DFT results

PdNi₅Al₆ (C2/m), (001) face, film thickness 18.4 Å by DFT-PBEsol → surface energy 1.8 J/m2
α-MnS (Fm-3m), (001) surface, 10.2 Å film by DFT-PBE (remark: not the ground state) → surface energy 0.3 J/m2